Calculations on HfSSe (C2/m) with optPBE-vdW (remark: without LO-TO splitting) yield a highest optical phonon frequency at Γ of 302 cm-1.
With PBEsol, we obtain for Cs2HgPo2 (C2/m) (+0.5% uniaxial strain along [001]) (remark: without LO-TO splitting) a highest optical phonon frequency at Γ of 170 cm-1.
With r²SCAN, we obtain for MnPd2PtO6 (Cmmm) (remark: without LO-TO splitting) a highest optical phonon frequency at Γ of 711 cm-1.
Calculations on AuBiOTe (Cmme) (at 3 GPa) with PET-MAD-S 1.6 (machine-learned potential) (remark: without LO-TO splitting) yield a highest optical phonon frequency at Γ of 387 cm-1.